First-principles data

| formula | space group | case | theory | formation enthalpy [eV] |
|---|---|---|---|---|
| Gd4Mo4O11 | Pbam | neutral Mo vacancy, Mo-rich | DFT-r2SCAN | 3.52 |
| LiMnO8W2 | C2/c | neutral W vacancy (VW), W-rich | r2SCAN+U | 11.19 |